Calculated properties

[PBEsol + Landauer transport] phosphorus at the Σ17 (530) symmetric grain boundary with tilt axis [001] in body-centred cubic molybdenum, at interstitial sites, 1.15 atoms nm⁻² of solute (remark: the same calculation in r2SCAN missed its lab check on pure metals' clean boundaries; may not be converged): specific resistance added to the clean boundary's = -0.011 fΩ m², specific resistance = 0.800 fΩ m², mean electron reflection probability = 49.7 %, Landauer conductance per area = 0.6216 ×10¹⁵ S/m²
[PBEsol + Landauer transport] fcc Cu Σ5 (210)[001] symmetric tilt grain boundary with Ru segregant, replacing Cu, 7.0 solute atoms per nm² (remark: the same calculation in r2SCAN missed its lab check on pure metals' clean boundaries; what a magnetic solute adds depends strongly on the functional; the functionals differ on the solute's moment; may not be converged): specific resistance added to the clean boundary's = 0.542 fΩ m², specific resistance = 0.681 fΩ m², mean electron reflection probability = 44.2 %, Landauer conductance per area = 0.6484 ×10¹⁵ S/m²
[r2SCAN + Landauer transport] Σ3 (111)[1-10] symmetric tilt grain boundary of CsCl-structured NiAl with substitutional Mn on Al sites, solute coverage 1.76 atoms/nm² (remark: this method missed its lab check on pure metals' clean boundaries; what a magnetic solute adds depends strongly on the functional; may not be converged): specific resistance added to the clean boundary's = 0.119 fΩ m², specific resistance = 0.819 fΩ m², mean electron reflection probability = 46.9 %, Landauer conductance per area = 0.5733 ×10¹⁵ S/m²
[LAK + Landauer transport] Cl at the (10-12)[1-210] symmetric tilt grain boundary in hcp Ru, substituting for Ru, 5.84 solute atoms per nm² (remark: the same calculation in r2SCAN missed its lab check on pure metals' clean boundaries; may not be converged): specific resistance added to the clean boundary's = 0.35 fΩ m², specific resistance = 0.900 fΩ m², mean electron reflection probability = 61.1 %, Landauer conductance per area = 0.6790 ×10¹⁵ S/m²
[PBEsol + SOC + Landauer transport] Cl solute at the fcc Ir Σ3 (112)[1-10] STGB, replacing Ir, 5.52 solute atoms per nm² (remark: the same calculation in r2SCAN missed its lab check on pure metals' clean boundaries; may not be converged): specific resistance added to the clean boundary's = 0.239 fΩ m², specific resistance = 0.841 fΩ m², mean electron reflection probability = 61.5 %, Landauer conductance per area = 0.7318 ×10¹⁵ S/m²
[r2SCAN + Landauer transport] Mn-substituted Σ5 (310)[001] STGB (Al site) of CsCl-type RuAl, solute coverage 3.55 atoms/nm² (remark: this method missed its lab check on pure metals' clean boundaries; what a magnetic solute adds depends strongly on the functional; may not be converged): specific resistance added to the clean boundary's = 0.1 fΩ m², specific resistance = 2.49 fΩ m², mean electron reflection probability = 76.5 %, Landauer conductance per area = 0.3071 ×10¹⁵ S/m²
[PBEsol + Landauer transport] fluorite CoSi2 Σ11 (113)[1-10] symmetric tilt boundary with Al replacing Co, solute coverage 1.07 atoms/nm² (remark: the same calculation in r2SCAN missed its lab check on pure metals' clean boundaries; may not be converged): specific resistance added to the clean boundary's = 0.31 fΩ m², specific resistance = 2.18 fΩ m², mean electron reflection probability = 63.9 %, Landauer conductance per area = 0.2925 ×10¹⁵ S/m²
[r2SCAN + Landauer transport] Si at the Σ5 (001) twist grain boundary in fcc Rh, substituting for Rh, 1.38 solute atoms per nm² (remark: this method missed its lab check on pure metals' clean boundaries; may not be converged): specific resistance added to the clean boundary's = 0.019 fΩ m², specific resistance = 0.418 fΩ m², mean electron reflection probability = 49.9 %, Landauer conductance per area = 1.194 ×10¹⁵ S/m²
[PBEsol + Landauer transport] Al substituting for Sc at the Σ3 (112)[1-10] symmetric tilt grain boundary in L12 Al3Sc, solute coverage 0.61 atoms/nm² (remark: the same calculation in r2SCAN missed its lab check on pure metals' clean boundaries; may not be converged): specific resistance added to the clean boundary's = 0.060 fΩ m², specific resistance = 1.79 fΩ m², mean electron reflection probability = 50.3 %, Landauer conductance per area = 0.2804 ×10¹⁵ S/m²
[PBEsol + Landauer transport] (131) twin boundary in C54 TiSi2 decorated with C interstitials, coverage of 1.37 solute atoms per nm², with c the longest axis and a the shortest (remark: the same calculation in r2SCAN missed its lab check on pure metals' clean boundaries; may not be converged): specific resistance added to the clean boundary's = -0.24 fΩ m², specific resistance = 1.68 fΩ m², mean electron reflection probability = 51.1 %, Landauer conductance per area = 0.3045 ×10¹⁵ S/m²
[r2SCAN + Landauer transport] Co at the Σ7 (321)[-111] symmetric tilt grain boundary in bcc W, substituting for W, 5.32 solute atoms per nm² (remark: this method missed its lab check on pure metals' clean boundaries; the solute changed the boundary's structure; what a magnetic solute adds depends strongly on the functional; the functionals differ on the solute's moment; may not be converged): specific resistance added to the clean boundary's = 0.35 fΩ m², specific resistance = 1.53 fΩ m², mean electron reflection probability = 55.9 %, Landauer conductance per area = 0.3665 ×10¹⁵ S/m²
[r2SCAN + Landauer transport] Co on the Cu site at the (112)[1-10] symmetric tilt grain boundary of θ-CuAl2, solute coverage 1.21 atoms/nm² (remark: this method missed its lab check on pure metals' clean boundaries; may include another fault beside the boundary; a lower structure may exist; may not be converged): specific resistance added to the clean boundary's = 0.067 fΩ m², specific resistance = 0.655 fΩ m², mean electron reflection probability = 39.5 %, Landauer conductance per area = 0.6021 ×10¹⁵ S/m²